rhombohedral ZnInAsSe in R3m, #160 | r2SCAN with spin–orbit coupling (remark: The undoped crystal's own electrons and holes change the coefficient by 10 μV/K or more up to 10¹⁹ per cm³ at 900 K, and the second set's often at heavier doping and lower temperature too. Those values hang on the gap, and on giving electrons and holes the same relaxation time. r2SCAN usually makes a gap too narrow. HSE06 gives these bands a gap of 0.90 eV) | S<sub>undoped</sub>(300 K): -534 μV/K | S<sub>undoped</sub>(600 K): -319 μV/K | S<sub>undoped</sub>(900 K): -222 μV/K
monoclinic ZrO2 in P21/c | r2SCAN | average longitudinal optical (LO) phonon energy: 84 meV